Simulation summary

r2SCAN with HSE06 band edges predicts that Cr3Ga on In2AsP(001) (remark: this method failed its lab check) has an n-type Schottky barrier height of -0.07 eV and a p-type Schottky barrier height of 0.82 eV.
r2SCAN gives largely disordered Sc3Ti on amorphous ZrO2 with 4.5 O/nm² between them (remark: a learned potential made the glass; this method failed its lab check) a metal gate effective work function of 3.419 eV.
r2SCAN with HSE06 band edges predicts that yttrium/AlGaSb$_{2}$(110) (remark: this method failed a lab check: a barrier's change between two contacts on one III–V crystal; this method failed a lab check: a barrier's change between two nitrides or other such compounds on Si or Ge) has an n-type Schottky barrier height of 0.33 eV and a p-type Schottky barrier height of 0.52 eV.
r2SCAN predicts that Lu on amorphous Al2O3 (remark: a learned potential made the glass) has a separated-electrode WF of 3.011 eV and a rigid work of separation of 5.001 J/m2.
r2SCAN gives Co on amorphous HfSiO4 (remark: a learned potential made the glass) a separated-electrode WF of 4.394 eV and a rigid work of separation of 1.235 J/m2.
dielectric-dependent PBE0 predicts that amorphous Al$_{0.9}$Y$_{0.1}$O$_{1.5}$/4H-SiC (remark: a learned potential made the glass) has a computed gate dielectric bandgap of 7.049 eV.
r2SCAN+rVV10 predicts that Ba(110) on Mo2C(101) (ζ-Fe2N structure) has an interfacial distance of 2.24 Å.
r2SCAN+rVV10 gives an antimony(01$\bar{1}$5) [R$\bar{3}$m]/Cu$_{2}$SiSe$_{3}$(010) [Cc] stack a shortest interfacial contact distance of 2.68 Å and an interface dipole Δ of -0.75 eV.